We ran r2SCAN+rVV10 on tetragonal (P42/nmc) HfO<sub>2</sub> doped with 18.8 at.% Ce (cation basis) (fully relaxed Hf<sub>26</sub>Ce<sub>6</sub>O<sub>64</sub> supercell, one special quasi-random structure) (remark: not checked against measurements; the tetragonal cell is distorted, and is tetragonal only on average) and found that its direction-averaged optical permittivity is 5.21.

When aqueous [TaF7]²⁻ (capped trigonal prismatic, singlet) is calculated with B3LYP-D4/C-PCM with no outer waters, the shortest tantalum–fluorine bond length is 1.975 angstrom and the max. Ta-F bond distance is 2.005 angstrom.

We ran r2SCAN-D4//ωB97X-D3(BJ) on the Mg⁺ + Cl + 2e⁻ channel of gas-phase MgCl electron ionization (remark: not checked against measurements) and found that its thermodynamic threshold (T = 0 K) is 10.91 eV.

We ran rev-vdW-DF2 on *MoO<sub>2</sub>Cl<sub>2</sub> + *Si → *MoO<sub>2</sub>Cl + *SiCl on Mo(110) (remark: this method missed its lab check; only an estimate, as no saddle converged) and found that its reaction barrier referenced to the separately adsorbed reactants is 1.43 eV.